NaLiBa2H6 (Fm-3m) (element: H, temperature: 600, vacancies: 2) was studied in PET-MAD, by classical dynamics, where its log₁₀ of the hydrogen self-diffusion coefficient (or its upper limit) from molecular dynamics with a universal machine-learning potential at 600 K with 2% of H sites vacant equals -6.17 cm²/s, its log₁₀ of the MD-simulated 600 K H ionic conductivity σ (H vacancy fraction 2%, universal MLIP, may be an upper limit) equals -1.21 S/cm and its Arrhenius barrier E_act for H diffusion at a vacancy fraction of 2% on H sites, by MD with a universal ML force field equals 0.34 eV.